DFT results

formula & symmetry & case & functional & result \\
\hline
Na$_{3}$TaO$_{8}$ & I$\bar{4}$2m & - & r2SCAN & ΔE$_{f}$ -1.53 eV/atom \\
InGa5P3As3 & Cm & -1.5% biaxial strain in the (001) plane & PBEsol & effective mass of electrons 0.10 m0 \\
Mn$_{3}$Fe$_{2}$O$_{5}$ & R$\bar{3}$m & - & PBE & density of states N(E) averaged over approximately E$_{F}$ ± 0.2 eV 0.648 states/eV per atom; DOS spin polarization near E$_{F}$ -6.15 %; maximum local spin moment 4.015 Bohr magnetons \\
InB$_{2}$Sb$_{3}$ & P$\bar{6}$m2 & - & LDA & density of states N(E) averaged over approximately E$_{F}$ ± 0.4 eV 0.343 states/eV per atom \\
ordered Si$_{0.5}$Ge$_{0.5}$ & P$\bar{3}$m1 & on the lattice of SiSn & PBE & lowest optical phonon frequency at Γ (imaginary shown as negative) 91.44 cm⁻¹ \\
InAlAsSb & Pmm2 & -0.75% biaxial strain in the (100) plane & GW (G0W0@PBE) & computed energy gap 0.54 eV \\
molybdenum disulfide & - & free-standing 2D crystal & GFN1-xTB (tight binding) & computed lowest direct bandgap 1.412 eV \\
ordered HgS$_{0.5}$Te$_{0.5}$ & R3m & on the lattice of Cd2STe & PBEsol & density of states N(E) averaged over approximately E$_{F}$ ± 0.2 eV 0.083 states/eV per atom; modulus of rigidity (Hill average) 12.13 GPa; aggregate Young's modulus Y (VRH) 33.83 GPa; elastic constant C$_{11}$ 74.45 GPa; elastic constant C$_{12}$ 42.75 GPa; elastic constant C$_{13}$ 40.67 GPa \\